Simulation summary

DFT-HSE06 gives Pd$_{3}$P$_{2}$Se$_{6}$S$_{2}$ (space group P-3m1) a theoretical min. direct gap of 2.19 eV and a theoretical band gap in the presence of spin-orbit coupling of 2.04 eV.